First-principles data

Task: estimate the r²SCAN result for a random alloy of Cu3AsS1.5Se2.5 in I-42m.
Answer: formation energy from the elements -0.22 eV/atom

Task: estimate the r2SCAN+rVV10 result for a randomly mixed alloy of TiTeS in P$\bar{3}$m1.
Answer: formation energy from the elements -1.16 eV/atom

Task: estimate the r2SCAN+rVV10 result for Cs3Al2Sb3 in P21/m.
Answer: formation energy from the elements -0.57 eV/atom

Q: What does r2SCAN+U give for a randomly mixed alloy of Fe$_{0.75}$Zn$_{0.25}$Ta$_{2}$O$_{6}$ in P4$_{2}$/mnm?
A: The formation energy from the elements is -2.87 eV/atom.

Q: What does r²SCAN give for orthorhombic CrCoP in Pnma?
A: The formation energy from the elements is -0.56 eV/atom.

Task: estimate the r2SCAN+U+rVV10 result for monoclinic SrVI$_{4}$ in C2/m.
Answer: formation energy from the elements -1.31 eV/atom

Task: estimate the r2SCAN+rVV10 result for trigonal Nb$_{3}$PoI$_{7}$ in P3m1.
Answer: formation energy from the elements -0.62 eV/atom

Task: estimate the r2SCAN+rVV10 result for MnPt2Te6 in C2/m.
Answer: formation energy from the elements -0.39 eV/atom

Task: estimate the r2SCAN+rVV10 result for monoclinic Cd$_{2}$ZnTe$_{3}$ in Cc.
Answer: formation energy from the elements -0.52 eV/atom

Q: What does r²SCAN give for a randomly mixed alloy of TaIr$_{1.5}$Co$_{1.5}$ in Pm$\bar{3}$m?
A: The formation energy from the elements is -0.40 eV/atom.

Q: What does r2SCAN+rVV10 give for orthorhombic C$_{4}$N$_{6}$ in Cmce?
A: The formation energy from the elements is 0.68 eV/atom.

Task: estimate the r²SCAN result for a randomly mixed alloy of Ag$_{3}$Sn$_{0.5}$Sb$_{0.5}$ in Pmmn.
Answer: formation energy from the elements 0.03 eV/atom

Task: estimate the r2SCAN+rVV10 result for a random alloy of Nb0.5Ta0.5S3 in P21/m.
Answer: formation energy from the elements -0.97 eV/atom

Q: What does r²SCAN give for rhombohedral copper chromium disulfide in R3m?
A: The formation energy from the elements is -0.77 eV/atom.

Task: estimate the r2SCAN+rVV10 result for a randomly mixed alloy of Sr$_{2.25}$Ca$_{0.75}$SiO in Pnma.
Answer: formation energy from the elements -1.55 eV/atom

Q: What does r2SCAN+rVV10 give for tetragonal Sr$_{2}$CoIrSi$_{2}$ in P$\bar{4}$m2?
A: The formation energy from the elements is -0.61 eV/atom.

Task: estimate the r2SCAN+rVV10 result for trigonal BaMg$_{2}$Sb$_{2}$ in P$\bar{3}$m1.
Answer: formation energy from the elements -0.96 eV/atom

Task: estimate the r²SCAN result for a randomly mixed alloy of ZnGe$_{0.625}$Si$_{0.375}$P$_{2}$ in I$\bar{4}$2d.
Answer: formation energy from the elements -0.33 eV/atom

Task: estimate the r2SCAN+U result for a randomly mixed alloy of CaV$_{0.75}$Mo$_{0.25}$O$_{3}$ in Pnma.
Answer: formation energy from the elements -2.87 eV/atom

Q: What does r2SCAN+rVV10 give for a randomly mixed alloy of Sn$_{0.952}$Pt$_{0.048}$Se$_{2}$ in P$\bar{3}$m1?
A: The formation energy from the elements is -0.45 eV/atom.

Q: What does r²SCAN give for a randomly mixed alloy of Zn$_{0.625}$Mg$_{0.375}$Al$_{2}$O$_{4}$ in Fd$\bar{3}$m?
A: The formation energy from the elements is -3.03 eV/atom.

Task: estimate the r2SCAN+rVV10 result for a random alloy of Ti0.487Zr0.513S2 in P-3m1.
Answer: formation energy from the elements -1.64 eV/atom

Task: estimate the r2SCAN+U result for a randomly mixed alloy of Ba$_{2}$Mn$_{0.25}$Zn$_{0.75}$ReO$_{6}$ in Fm$\bar{3}$m.
Answer: formation energy from the elements -2.52 eV/atom

Q: What does r²SCAN give for hexagonal Sr$_{5}$Ir$_{3}$O$_{12}$ in P$\bar{6}$2m?
A: The formation energy from the elements is -2.08 eV/atom.

Task: estimate the r²SCAN result for tetragonal YbFe$_{2}$Ge$_{2}$ in I4/mmm.
Answer: formation energy from the elements -0.38 eV/atom

Q: What does r2SCAN+rVV10 give for monoclinic In$_{3}$HfBr$_{7}$ in Cm?
A: The formation energy from the elements is -1.09 eV/atom.

Task: estimate the r2SCAN+rVV10 result for trigonal Gd$_{2}$SiCl$_{2}$ in P$\bar{3}$m1.
Answer: formation energy from the elements -1.81 eV/atom

Task: estimate the r²SCAN result for a randomly mixed alloy of Ba$_{0.257}$Ca$_{0.743}$F$_{2}$ in Fm$\bar{3}$m.
Answer: formation energy from the elements -4.18 eV/atom

Q: What does r2SCAN+rVV10 give for monoclinic Nb$_{2}$NiSe$_{2}$S$_{4}$ in C2/m?
A: The formation energy from the elements is -0.91 eV/atom.

Task: estimate the r2SCAN+rVV10 result for a randomly mixed alloy of GaSb$_{0.378}$P$_{0.622}$ in F$\bar{4}$3m.
Answer: formation energy from the elements -0.34 eV/atom

Task: estimate the r²SCAN result for a random alloy of Y1.25Er3.75Si3 in P63/mcm.
Answer: formation energy from the elements -0.79 eV/atom

Task: estimate the r2SCAN+rVV10 result for trigonal GeSb$_{4}$Se$_{4}$ in P$\bar{3}$m1.
Answer: formation energy from the elements -0.18 eV/atom